Simulation summary

Calculations on amorphous Sb25Ge15Se60 with r2SCAN with HSE06's shift (remark: a learned potential made the glass; this method failed a lab check: Tauc gap, between like materials) yield a computed Tauc gap of 1.51 eV.

Calculations on amorphous Si50B35P15 oxide with r2SCAN with HSE06's shift (remark: a learned potential made the glass) yield a computed Tauc gap of 7.97 eV and an index of refraction at 633 nm of 1.485.

Calculations on amorphous 76.5SiO2–23.5Al2O3 (mol%) with r2SCAN with HSE06's shift (remark: a learned potential made the glass) yield a computed Tauc gap of 6.59 eV and an index of refraction at 633 nm of 1.504.

With r2SCAN with HSE06's shift, we obtain for a-Si25Te50Se25 (remark: a learned potential made the glass; this method failed a lab check: Tauc gap, between like materials) a computed Tauc gap of 1.00 eV.